Computed values

compound & space group & case & functional & remark & result \\
\hline
VAl3 & I4/mmm, tetragonal & Al–V vacancy pair, Strukturbericht D0_22 & RPBE & not checked against measurements; uses lower magnetic states in which it wasn't relaxed & E_b (Al vacancy and V vacancy, energy released on pairing) 0.21 eV \\
polar orthorhombic ZrO2 (space group 29) with cation-site Lu at 6.25% and compensating O vacancies on 1.56% of the O sublattice & - & single-domain (111) epitaxial film at +2% in-plane biaxial strain, single Zr30Lu2O63 SQS, 1 ∥ long axis, 3 ∥ polarization defined relative to the fluorite phase & r²SCAN+rVV10 & not checked against measurements & piezoelectric tensor component e33 -1.27 C/m2; piezoelectric tensor component e31 -2.02 C/m2; piezoelectric tensor component e32 -1.99 C/m2; piezoelectric tensor component e15 -0.27 C/m2; piezoelectric tensor component e24 0.80 C/m2 \\